Task: estimate the LDA result for a neutral W vacancy (next to 1 Mo, 3 Nb and 4 W) in Nb2W3Mo2 (space group R-3m) (28-atom cell, from the pure elements) (remark: doubtful: it includes the strain energy of another functional's geometry).
Answer: defect formation energy 4.6 eV

Task: estimate the BLYP result for Sn2CaSb (space group P4/mmm).
Answer: density of states within about 0.4 eV of the Fermi level 0.503 states/eV per atom